Calculated properties

Formula  Method  Remark  Result
Rh adatom on free-standing 1H-MoS2 monolayer with a MoS_3 vacancy cut from the upper face, one Mo removed with three of its S neighbours  rev-vdW-DF2 on r2SCAN+rVV10 geometries  not checked against measurements; the top is a crossing of two electronic states; assumes that the spin changes freely; leaving the opening costs more  barrier to pass through the sheet from where it lands (from above) 0.12 eV; barrier to pass through the sheet from where it lands (from below) 0.02 eV
single W atom on freestanding pristine monolayer GaSe  HSE06+rVV10 on r2SCAN+rVV10 geometries  not checked against measurements; the top is a crossing of two electronic states; a trap on the path costs more to leave  barrier to pass through the sheet from where it lands 0.32 eV
isolated O atom on free-standing pristine single-layer 1H-MoS2  rev-vdW-DF2 on r2SCAN+rVV10 geometries  r2SCAN+rVV10 missed the one such barrier measured; bonds of the sheet break open; partly strain, at r2SCAN+rVV10's lattice constant  barrier to pass through the sheet from where it lands 3.12 eV; energy relative to the free atom (at the transition state for passing through) -0.51 eV; energy relative to ½ O2 (at the transition state for passing through) 2.56 eV
one Au atom on free-standing monolayer 1H-WSe2 with one Se vacancy in the upper face  HSE06+rVV10 on r2SCAN+rVV10 geometries  not checked against measurements  barrier to pass through the sheet from where it lands (from above) 5.89 eV; barrier to pass through the sheet from where it lands (from below) 3.54 eV
one Na atom on free-standing monolayer graphene with a pore from four removed atoms (one C and its three nearest neighbours) edged by 6 atoms each bearing one H  RPBE on r2SCAN+rVV10 geometries  not checked against measurements  barrier to pass through the sheet from where it lands 0.66 eV
one Pd atom on free-standing pristine monolayer 1T-HfS2  RPBE on r2SCAN+rVV10 geometries  not checked against measurements; may not be converged  barrier to pass through the sheet from where it lands 2.74 eV
one Pd atom on free-standing pristine monolayer 1H-WSe2  HSE06+rVV10 on r2SCAN+rVV10 geometries  not checked against measurements  barrier to pass through the sheet from where it lands 3.97 eV
one Nb atom on free-standing monolayer h-BN with a four-atom hole (one N and its three neighbours) whose 6 rim atoms are replaced by O  r2SCAN+rVV10  not checked against measurements; the top is a crossing of two electronic states; assumes that the spin changes freely  barrier to pass through the sheet from where it lands 0.44 eV
one Zn atom on defect-free freestanding single-layer 1H-WSe2  r2SCAN+rVV10  not checked against measurements  barrier to pass through the sheet from where it lands 4.05 eV
single W atom on suspended single-layer 1T-HfSe2 with one V_Se in the top face  r2SCAN+rVV10  not checked against measurements; may not be converged; a trap on the path costs more to leave; assumes that the spin changes freely  barrier to pass through the sheet from where it lands (from above) 1.54 eV; barrier to pass through the sheet from where it lands (from below) 1.83 eV
one Ta atom on defect-free freestanding single-layer 1H-NbS2  r2SCAN+rVV10 on rev-vdW-DF2 geometries  not checked against measurements; noisy, as this method makes the sheet falsely magnetic  barrier to pass through the sheet from where it lands 2.29 eV
one V atom on free-standing pristine monolayer h-BN  HSE06+rVV10 on r2SCAN+rVV10 geometries  not checked against measurements; assumes that the spin changes freely  barrier to pass through the sheet from where it lands 5.50 eV
lone aluminum atom on a free-standing one-layer 1H-WS2 membrane with one missing S atom in the top face  r2SCAN+rVV10  not checked against measurements; assumes that the spin changes freely  barrier to pass through the sheet from where it lands (from above) 4.89 eV; barrier to pass through the sheet from where it lands (from below) 4.19 eV
one Al atom on a free-standing trigonal-prismatic (1H) MoTe2 monolayer lacking one Te atom in the upper face and the Te atom directly beneath it  rev-vdW-DF2 on r2SCAN+rVV10 geometries  not checked against measurements; may not be converged; a trap on the path costs more to leave; leaving the opening costs more  barrier to pass through the sheet from where it lands 0.32 eV
single Al atom on suspended single-layer 1T-SnS2 with one V_S in the top face  RPBE on r2SCAN+rVV10 geometries  not checked against measurements; may not be converged; a trap on the path costs more to leave; from below, a trap on the path costs more to leave; the highest hop lies on one face, not in the crossing  barrier to pass through the sheet from where it lands (from above) 0.70 eV; barrier to pass through the sheet from where it lands (from below) 2.59 eV
one gallium atom on an unsupported GaS monolayer with one sulfur vacancy on the upper side  r2SCAN+rVV10  not checked against measurements  barrier to pass through the sheet from where it lands (from above) 2.47 eV; barrier to pass through the sheet from where it lands (from below) 2.20 eV; barrier to pass through the sheet from its deepest site 2.71 eV